First-principles data

TiAuIn2 (P4/mmm) / MACE-MPA-0 (machine-learned potential) / lowest optical phonon at the zone centre (negative if imaginary): 46.86 cm⁻¹
titanium monofluoride (R-3m, no. 166) / rVV10 / volume: 13.4 Å³ per atom
HgGa2Se2 (R-3m) / PBEsol (remark: doubtful: it relaxed to a cell whose proportions differ from the given one's by over 8%) / bulk modulus: 21 GPa
Cd3CoNi2 (P4/mmm, no. 123), on the lattice of CoNi2Ga3 / HSE06 / density of states within about 0.2 eV of the Fermi level: 0.332 states/eV per atom